* TiSn7O16 in Immm, Al_Sn center, site 4i at 0 0 0.25: r2SCAN with HSE06 band edges E_ZPL (electron capture, initial charge 0) 2.61 eV, structural relaxation energy after a defect of charge 0 captures an electron 1.00 eV, mean phonon energy ħω for electron capture at q = 0 61 meV, lower bound on the HR factor for electron capture at charge 0 16.5, classical electron capture barrier ΔEb (initial charge 0) 0.64 eV, PL peak position for radiative electron capture by the 0 charge state 1.60 eV
* scheelite-type YVO4, Va_V center, in the growth that favours it most: r2SCAN with HSE06 band edges (remark: further charges may be stable) defect formation energy at the valence band maximum (q = -3) 14.15 eV, defect formation energy at the valence band maximum (q = -4) 17.56 eV, defect formation energy at the valence band maximum (q = -5) 20.44 eV
* Ag2SnTe2S in Cmc21, Sb on Sn's site, in the growth that favours it most: r2SCAN+rVV10 with HSE06 band edges defect formation energy at the valence band maximum (q = -1) 0.69 eV
* SrCuSeF in P4/nmm, self-localized hole: DFT (r2SCAN) (remark: no self-trapped carrier was found) stabilisation energy of the self-trapped state 0.00 eV